* HfPtAg [I4mm]: r2SCAN lowest optical phonon at the zone centre (negative if imaginary) 113.9 cm⁻¹